First-principles data

| crystal | symmetry | system | method | remark | result |
|---|---|---|---|---|---|
| SrGaSnH | P3m1, #156 | - | GGA-PBEsol | doubtful | average nearest-neighbour interatomic distance 2.173 Å |
| InB3N4 | P-43m, #215 | ε_biax = +1.5% in the (001) plane | GW (G₀W₀@PBE) | - | theoretical band gap 4.27 eV |